Simulation summary

formula, space group, case, theory, remark, result
bare β-Si3N4(0001), -, "reaction SiH2(NEt2)2 → SiH2(NEt2)* + NEt2* (dissociative adsorption), 1.50 nm² cell", RPBE//r2SCAN+rVV10, r2SCAN+rVV10 missed its lab check on barriers, Ea (from the adsorbed state) 2.16 eV; energy of the activated complex with the isolated reactants taken as zero 0.91 eV
rutile GeO2, P42/mnm, "Tc atom occupying a Ge lattice site, net spin 1 μB at charge +2 and 2 μB at charge +1", HISS + one-dimensional multiphonon theory with HSE06 coupling, "such values missed their lab check badly, and real capture can be far faster", "direct multiphonon hole capture cross-section at room temperature, charge state +1 1.3e-18 cm²"